formula  space group  case  functional  ε∞ used in AMSET
zinc-blende ZnS  F-43m  -  perturbation theory (r2SCAN)  5.4
WSeS  No. 62  temperature: 300, bands: hse06, carriers: holes, doping: 19  perturbation theory (r2SCAN)  11.1
Y₆TeO₁₂  No. 148  -  perturbation theory (r2SCAN)  3.9
La₃GaO₆  No. 36  -  perturbation theory (r2SCAN)  4.0
HfH₂S  No. 160  -  perturbation theory (r2SCAN)  14.3
Rb₂CuTaTe₄  No. 70  -  perturbation theory (r2SCAN)  5.9
NaBeSb  No. 194  -  perturbation theory (r2SCAN)  8.6
Na₂ZnPtO₄  No. 13  temperature: 600, bands: hse06, carriers: holes, doping: 19  perturbation theory (r2SCAN)  4.5